Calculations on ThZn2C2 in P-3m1 with r²SCAN yield a calculated energy gap of 1.17 eV.
Calculations on SrRh6Bi4 in P-6m2 with r²SCAN yield a density ρ of 11.65 g cm⁻³, an energy relative to competing phases of 62 meV atom⁻¹, an E_coh per atom of 4.19 eV/atom and a N(EF) of 0.51 per eV per atom.